Simulation summary

At the r2SCAN+rVV10 with HSE06 band edges level, P63mc CdSe(11-20) grown on I41/a AgTcO4(112) shows a valence offset (film less substrate) of 1.46 eV and a conduction offset (film less substrate) of 0.40 eV.
At the r2SCAN+rVV10 level, a P42/mnm IrO2(110)/P4/nmm ThOS(001) stack (remark: this method failed a lab check: work of separation) shows a work of separation of 1.18 J/m².
At the r2SCAN with HSE06 band edges level, largely disordered Pt3Zr/a-ZrO2, with 2 O/nm² at the interface (remark: a learned potential made the glass; doubtful) shows a hole barrier of 3.376 eV.
At the r2SCAN+rVV10 with HSE06 band edges level, P63mc CdS(11-20) grown on P63/mmc BN(0001) shows a valence offset (film less substrate) of 0.26 eV and a conduction offset (film less substrate) of -3.07 eV.
According to r2SCAN meta-GGA, Cr3Nb/a-Al2O3 (remark: a learned potential made the glass; this method failed a lab check: effective work function on HfO₂) has an effective work function of 3.978 eV.
At the r2SCAN+rVV10 level, a Pm-3m YPt3(111)/Pmc21 ScAlN2(100) [wurtzite (11-20)] stack shows a shortest distance across of 2.10 Å and an interface dipole of -0.28 eV.
According to r2SCAN+rVV10, a P6/mmm TaB2(10-12)/R3m InGaZnO4(11-20) stack (remark: this method failed a lab check: work of separation) has a work of separation of 2.42 J/m².
According to r2SCAN with HSE06 band edges, Pd3Sn on GaN(000-1) (remark: this method failed its lab check) has an electron barrier of 1.15 eV and a hole barrier of 2.00 eV.
According to r2SCAN+rVV10, a P4/nmm PrOCl(001)/I4/mmm Ca2ZnN2(001) stack has a work of separation of 0.31 J/m², a shortest distance across of 3.07 Å and an interface dipole of 0.37 eV.
According to r2SCAN meta-GGA, Ge in place of Si at the interface of ScSi(010) on Si(001) (1.69×10¹⁴ per cm²) (remark: an idealized interface; this method failed its lab check) has an energy relative to the main interface site (in place of Si, in the interior of ScSi) of 0.08 eV.
According to r2SCAN meta-GGA, the Ag(F) alloy at 850 K has a free energy of segregation to grain boundaries of -0.577 eV, a segregation energy at the deepest site of -0.945 eV and a volume added per dissolved atom of -2.344 Å³.
At the r2SCAN+rVV10 level, a Fd-3m LiGa(100)/Pnma CaSc2O4(001) stack (remark: this method failed a lab check: work of separation) shows a work of separation of 1.10 J/m².
At the r2SCAN+rVV10 level, a Cmcm FeAl6(001)/R-3m GeSb2Te4(0001) stack shows a shortest distance across of 2.62 Å and an interface dipole of -0.34 eV.
At the r2SCAN+rVV10 with HSE06 band edges level, P212121 Ag2SiO3(001) grown on P4/nmm NaMgAs(001) shows a valence offset (film less substrate) of -1.62 eV and a conduction offset (film less substrate) of -1.36 eV.
According to r2SCAN with dielectric-dependent hybrid r2SCAN band edges, the SiO2/4H-SiC(0001) interface (remark: a learned potential made the glass; this method missed its lab check) has a hole barrier of 3.58 eV and a photoemission threshold of 6.08 eV. Measurements on the interface of SiO2 with SiC (4H) find a valence band offset of 2.9 eV (SiC's edge is the higher, (0001) face, internal photoemission).
According to r2SCAN+rVV10, Sn-terminated CaSnO3(010) (orthorhombic perovskite structure) covered by Ir(001) (remark: this method failed a lab check: a work of adhesion's change between two substrates) has a work of separation of 2.29 J/m², a work of adhesion (at most twice the metal's surface energy) of 2.29 J/m² and a contact angle of 111 degrees.